DFT results

One impact of a neutral 15 eV Ar atom on adsorbate-free Cu(111) (θ<sub>i</sub> = 0° from the normal, aim point 0.1 Å off the topmost Cu, impact parameter b = 0.10 Å (top Cu) and 1.36 Å (Cu, 2.1 Å deep), T<sub>slab</sub> = 0 K) was studied in r²SCAN molecular dynamics (remark: not checked against measurements; one trajectory, not a mean), where its number of the slab's bonds left broken equals 0.00.
Within ωB97M-V/SMD//B3LYP-D4 with no outer waters, the aqueous conversion of [WO2(C2H4O2)(OH)2(H2O)] (distorted octahedral, singlet, ligand bound by 1 carboxyl O, protonated at carboxyl O) to [WO2(C2H3O2)(OH)(H2O)2] (octahedral, singlet, ligand bound by 1 carboxyl O) (balanced by liquid water; ligand, in any protonation state: acetate) (remark: not checked against measurements) is found to have a standard Gibbs energy change at 25 °C of 5.0 kJ/mol.
Within r²SCAN, Re at the Ga position (ReGa) in InGaZnO<sub>4</sub> [P2/m, No. 10] (Ga and Zn ordered in rows, charge +4, atom: Zn with 4 O at 1.90 to 2.13 Å, 3.4 Å from the defect) is found to have a Bader charge of Zn (ground state) of 1.32 e and a change in the Bader charge of Zn (from the perfect crystal) of -0.01 e.
An In atom (bonded to 4 O and 1 H; to 5 O without the defect; 2.16 Å from the defect) at an O vacancy holding one H (charge +1; as H on metal; the missing O was bonded to 2 In and 1 Ga; nearest metals Ga at 1.8 Å, In at 2.2 Å, In at 2.4 Å, Ga at 3.4 Å and Zn at 3.5 Å) in amorphous In-Ga-Zn oxide (In:Ga:Zn = 3:1:2) was studied in r²SCAN (remark: not checked against measurements; a learned potential made the glass; without the cell's charged background, about 0.2 eV higher per unit of positive charge; with the core hole its sign may differ), where its initial-state In 1s binding-energy shift (relative to its element's mean in the defect-free film) equals 0.97 eV and its initial-state In 1s binding-energy shift (relative to the same atom without the defect) equals 0.60 eV.
Within transition-state theory on optB88-vdW//r²SCAN+rVV10, Mo(CO)6 adsorbed on a full inhibitor layer of bis(dimethylamino)dimethylsilane (bound by SiMe2(NMe2)2 → SiC4H12N* + C2H6N*; 1.3 per nm²) on bare W(110) (1.48 nm² cell) (remark: not checked against measurements; it binds more strongly between the inhibitors; with estimated vibrations) is found to have a log10 of the rate constant of molecular desorption in s⁻¹ (150 °C) of 11.2, a log10 of the rate constant of molecular desorption in s⁻¹ (250 °C) of 12.2 and a log10 of the rate constant of molecular desorption in s⁻¹ (350 °C) of 12.9.
Within r²SCAN+rVV10, a free-standing (101) film of 5 cation layers cut from tetragonal (P42/nmc) ZrO2 (indexed on a 3.6 × 3.6 × 5.2 Å cell, with 3 H2O taken up on each face per 45 Å² cell) (remark: not checked against measurements) is found to have an effective coordination number in cation layer 1 (counted from the surface, mean of both faces) of 5.9, an effective coordination number in cation layer 2 (counted from the surface, mean of both faces) of 6.3 and an effective coordination number in cation layer 3 (counted from the surface, mean of both faces) of 6.5.
Within r²SCAN+rVV10, a 5-atom Mn cluster on bare TiN(111), ending in Ti (lowest form found, unreacted with the surface) (remark: this method missed its lab check; the slab's magnetism may be an artefact) is found to have a binding energy per atom against isolated adatoms (positive if bound) of 0.27 eV, an energy to detach one atom as an isolated adatom of 0.11 eV, a binding energy per atom against free atoms (positive if bound) of 3.32 eV and an energy to split into adsorbed clusters of 3 and 2 atoms of 0.54 eV.
An O atom (bonded to 1 Ga and 3 Zn; 2.90 Å from the defect) at interstitial H (charge -1; as H on metal; nearest metals Ga at 1.6 Å, Ga at 2.2 Å, Ga at 3.0 Å, Zn at 3.1 Å and Zn at 3.3 Å) in amorphous gallium-zinc oxide (1:1 Ga:Zn) was studied in HSE06 on r²SCAN geometries (remark: such values missed their lab check; a learned potential made the glass; usually not the lowest form at this charge), where its quadrupole coupling C_Q of ¹⁷O equals 2.85 MHz.
Within r²SCAN on r²SCAN+rVV10 geometries, a C atom (in C6H18N3Sn; bonded to 3 H and N; C-N 1.48 Å; one of 5 alike) of the adsorbed product of the step O-H* + Sn(NMe2)4 → O-Sn(NMe2)3* + HNMe2 on hydroxylated monoclinic HfO<sub>2</sub>(001) surface (7.6 bridging OH/nm²) (at a coverage of 0.95/nm²) (remark: the product may have lower forms) is found to have a Bader charge of C (ground state) of 0.30 e, a Bader charge of C (with the core hole, counting its charge) of -0.81 e, an adsorbate's gain of Bader electrons with the core hole (which overstates the charge transfer) of 0.15 and a range of the initial-state C 1s shifts over the like atoms (highest less lowest) of 0.37 eV.
Within PBEsol ΔSCF on HSE06 geometries, a Ga atom (bonded to 4 N at 1.89 to 1.95 Å; 1.7 Å into the GaN from the interface at the N face (000-1) of GaN) in a stack of Al2SiO5 on GaN(0001) (remark: atoms' shifts narrowly missed their lab check; one small model of the interface) is found to have a core-level Ga 2p binding-energy shift (relative to the mean line inside the GaN) of 0.08 eV, an initial-state part of the Ga 2p shift (relative to the mean line inside the GaN) of 0.00 eV and a final-state (screening) part of the Ga 2p shift (relative to the mean line inside the GaN) of 0.08 eV.
Within r²SCAN+rVV10 with PBEsol's Born charges and ε∞, rutile-structured TiO<sub>2</sub> with Ti-site Ge substitution (1 in 8 f.u.) (P-1 film in (101) orientation, in-plane lattice locked to IrO<sub>2</sub>, ideal rutile coordinate system, one domain, fixed cell at 0 K) (remark: this method missed its lab check; undoped rutile TiO2 comes out much too soft) is found to have a mean static permittivity of 134, a static permittivity normal to the film of 148, a static permittivity along a of 143, a static permittivity along b of 111 and a static permittivity along c of 147.
Within optB88-vdW//rev-vdW-DF2, CH<sub>3</sub>CH<sub>2</sub>CH<sub>2</sub>(ads) → CH<sub>3</sub>CH<sub>2</sub>CH(ads) + H(ads) on Ni-terminated δ-Ni<sub>2</sub>Si(100) (axes b < a < c) (remark: not checked against measurements) is found to have a reaction energy (each species adsorbed separately) of 0.33 eV.
AlF<sub>4</sub>(H<sub>2</sub>O)<sub>2</sub>⁻ (aq) (octahedrally coordinated, singlet spin state) was studied in ωB97M-V/SMD//B3LYP-D4 with no outer waters, where its lowest Wiberg bond order from Al to F equals 0.45, its highest Wiberg bond order from Al to F equals 0.47 and its Wiberg bond order from Al to water equals 0.26.
Si at the N position (SiN) in BN [F-43m, No. 216] (q = +2, 2S = 3, no scattering by free electrons or holes) was studied in r²SCAN + T-matrix and Boltzmann transport (remark: this method missed its lab check on dopants that give free carriers; the defect's scattering is probably a little low; leaves out scattering by the defect's spin or reorientation), where its threshold defect concentration (lowering the lattice thermal conductivity at 300 K by 10%) equals 5.1e+18 cm⁻³ and its threshold defect concentration (lowering the lattice thermal conductivity at 300 K by 50%) equals 9.8e+19 cm⁻³.
perovskite SrTiO3 with 2 interstitial H and 1 Sr vacancy in 8 formula units (lowest arrangement found, stress-free, space group Pm, pseudocubic axes a ≤ b ≤ c) was studied in r²SCAN+rVV10 (remark: not checked against measurements; the cell is polar, so this may be a frozen ferroelectric's response; omits the quantum motion that keeps real SrTiO3 non-polar; includes local shifts around the defects), where its ionic polarization from formal charges equals 20.2 μC/cm².
the gas-phase dissociative ionization e⁻ + AlMe(OH2) → Al(OH2)⁺ + CH3 + 2 e⁻ was studied in ωB97M-V//ωB97X-D3(BJ) (remark: not checked against measurements), where its thermochemical threshold energy at 0 K equals 7.91 eV.
near-interface trivalent germanium (two Ge back bonds, one O back bond), GeO<sub>2</sub> on Ge(001) (0.9 Å into the Ge from interface 1, total charge +1, reaction: Ge-H + H on an anion → bare Ge + H2) was studied in HISS (remark: one path at one site in one model; not checked against measurements), where its energy of the transition state relative to the neutral dangling bond alone, H2 in the gas and a hole at the valence edge of Ge equals 0.23 eV and its energy of the final state relative to the neutral dangling bond alone, H2 in the gas and a hole at the valence edge of Ge equals 0.07 eV.
Within CCSD(T)//ωB97X-D3(BJ), electron-impact cracking of SeO<sub>2</sub>Cl gas to SeO<sub>2</sub>⁺ + Cl + 2e⁻ (remark: not checked against measurements) is found to have a thermochemical threshold energy at 0 K of 12.18 eV.
N on the Si site (NSi) in beta-Si<sub>3</sub>N<sub>4</sub> (N↑ − N↓ equivalent to 1 μB at q = -2 and 0 μB at q = -3) was studied in r²SCAN (remark: this method missed its lab check), where its transition level above valence band (-2/-3) equals 3.23 eV and its transition level below conduction band (-2/-3) equals 1.76 eV.
Within harmonic transition-state theory on optB88-vdW//rev-vdW-DF2, the reaction Al(CH3CH(CH2)CH3)(Cp)* → Al(Cp)* + CH3CH(CH2)CH3* on Al-terminated Al3Ti(110) (remark: the same calculation in rev-vdW-DF2 missed its lab check on barriers; no saddle, as the path falls straight to the products) is found to have a log10 of the forward rate constant in s⁻¹ (200 °C) of 12.0, a log10 of the forward rate constant in s⁻¹ (300 °C) of 12.1, a log10 of the forward rate constant in s⁻¹ (400 °C) of 12.2 and a log10 of the backward rate constant in s⁻¹ (300 °C, per site at unit coverages) of 11.8.
Within transition-state theory on r²SCAN+rVV10, SiCl4 adsorbed on methylated amorphous SiO<sub>2</sub> as a model for SiOCH, with 2.8 Si–CH<sub>3</sub> nm⁻² and 1.4 OH nm⁻² (surface cell area 1.45 nm²) (remark: not checked against measurements; one patch of a glass that a learned potential made; the slab may have a lower form) is found to have a Arrhenius activation energy of molecular desorption (250 °C) of 0.35 eV, a log10 of the prefactor of molecular desorption in s⁻¹ (250 °C) of 15.7, a log10 of the rate constant of molecular desorption in s⁻¹ (150 °C) of 11.5, a log10 of the rate constant of molecular desorption in s⁻¹ (250 °C) of 12.3 and a log10 of the rate constant of molecular desorption in s⁻¹ (350 °C) of 12.8.
a 5-layer stack of MoS2 in AbA CaC AbA BcB CbC stacking (stacking notation starts at the bottom, capitals mark anions) was studied in rev-vdW-DF2 (remark: not checked against measurements), where its spacing between the facing atomic planes of layers 1 and 2 (from the bottom) equals 3.019 Å, its spacing between the facing atomic planes of layers 2 and 3 (from the bottom) equals 3.017 Å, its spacing between the facing atomic planes of layers 3 and 4 (from the bottom) equals 3.016 Å and its spacing between the facing atomic planes of layers 4 and 5 (from the bottom) equals 3.041 Å.
AlH(CH<sub>3</sub>)Cl* → AlH(CH<sub>3</sub>)* + Cl* on the Al-terminated RuAl(100) surface was studied in rev-vdW-DF2 (remark: this method puts whole depositions too far uphill), where its reaction energy (each species adsorbed separately) equals 0.58 eV.
An unsupported (112) film with a thickness of 1.74 nm, made of TaP [I4<sub>1</sub>md, No. 109] (asymmetric slab of 16 atomic layers, Ta-terminated top surface) was studied in RPBE on rescaled r²SCAN geometries (remark: not checked against measurements), where its excess energy over the bulk crystal (0 K) equals 0.235 eV/atom and its excess energy per nominal surface area (0 K) equals 2.05 J/m².